DFT results

crystal; space group; theory; CIELAB lightness L*; CIE a*; colour coordinate b*; CIE 1976 a,b chroma
tetragonal Ca₂Rh₅AlB₂ (calcium rhodium aluminum boride); P4/mbm; r2SCAN meta-GGA; 74; 0.00; 5; 5
orthorhombic Ca-Y-Cu-Au compound CaYCuAu; Amm2; r2SCAN meta-GGA; 81; 1; 13; 13
tetragonal HfRu₂IrB (hafnium ruthenium iridium boride); P4/mmm; r2SCAN meta-GGA; 73; 2; -5; 6
rhombohedral Y₈BiAs₃Te₄; R-3m; r2SCAN+rVV10; 59; -1; -5; 5
rhombohedral Sb₁₆S₃; R-3m; r2SCAN+rVV10; 84; 0.00; -4; 4
tetragonal FeCoP (iron cobalt phosphide); P4/nmm; r2SCAN meta-GGA; 81; -2; 0.00; 2
tetragonal Mn-Co-Ga compound MnCoGa₂; I4/mmm; r2SCAN meta-GGA; 79; -2; 3; 3
tetragonal HfSe (hafnium selenide); I4₁md; r2SCAN meta-GGA; 73; -1; 3; 3
hexagonal Sm-Cu-Pb compound SmCuPb; P6₃mc; r2SCAN meta-GGA; 79; 0.00; 8; 8
hexagonal CaNiAs (calcium nickel arsenide); P6₃/mmc; r2SCAN meta-GGA; 70; 6; 1; 6
tetragonal Sr₂RhPd₃As₄ (strontium rhodium palladium arsenide); P-4m2; r2SCAN meta-GGA; 75; 1; 18; 18
orthorhombic Sr-Ag-Sn compound SrAg₅Sn₂; Immm; r2SCAN meta-GGA; 83; -2; 14; 14
orthorhombic Y-Pd-Al compound Y₅Pd₂Al₄; Pbam; r2SCAN meta-GGA; 78; -1; 1; 2
orthorhombic Sc-Ni-Ga compound ScNiGa₃; Pnma; r2SCAN meta-GGA; 76; 4; -4; 5
Ir3Ge2; Cmcm; r2SCAN meta-GGA; 76; 0.00; -1; 1
cubic Sr₂Ir₂O₇ (strontium iridium oxide); Fd-3m; r2SCAN meta-GGA; 35; 11; -15; 18